First-principles data

compound & space group & method & theoretical E$_{g}$ (GLLB-SC) [eV] \\
\hline
CdAlSbTe & R3m & GLLB-SC & 1.92 \\